First-principles data

We ran r²SCAN+rVV10 on the ligand transfer O* + Hacac → O-H* + acac*, which hands acac to a top Si atom (originally bonded to 4 O) on amorphous SiO2 presenting 1.4 free OH per nm² (1.45 nm² surface cell) (remark: one patch of a glass that a learned potential made; the site is in a strained three-membered ring; the surface is metastable, as it has a lower form) and found that its zero-point correction to the activation barrier (from the adsorbed state) is -0.07 eV, its zero-point correction to the transition-state energy (relative to the separated reactants) is -0.03 eV, its zero-point correction to the adsorption energy before reaction is 0.04 eV and its zero-point correction to the reaction energy (from the separated reactants to the product) is 0.02 eV. We ran r²SCAN+rVV10 on the reaction Ge2H5* → GeH* + GeH4(g) (elimination from an adsorbed fragment; the group's GeH3 leaves with one of its own H atoms) at the two atoms of one dimer (Si-Ge2H5 and Si-H) on H-terminated Si(001)-(2×1) except at the reaction site (2.36 nm² surface cell) (remark: the saddle covers only part of the step) and found that its zero-point correction to the activation barrier (from the start of the path) is -0.07 eV. We ran r²SCAN+rVV10 on the etch step (*Si)2(*SiH)Ge(OH) + H2O(g) → (*Si)(*SiH)Ge(OH)2 + *SiH (H2O breaking the Ge-Si back bond) on (100) surface of Si0.5Ge0.5 in the 2×1 reconstruction with one H at each end of every dimer (Ge center, neighbors before reaction O (1.81 Å), Si (2.40 Å), Si (2.42 Å) and Si (2.46 Å), scission of the 2.42 Å bond, 1.22 nm² cell) (remark: one random arrangement of the alloy) and found that its zero-point correction to the activation barrier (from the adsorbed state) is -0.11 eV, its zero-point correction to the transition-state energy (relative to the separated reactants) is -0.04 eV, its zero-point correction to the adsorption energy before reaction is 0.07 eV and its zero-point correction to the reaction energy (from the separated reactants to the product) is 0.01 eV.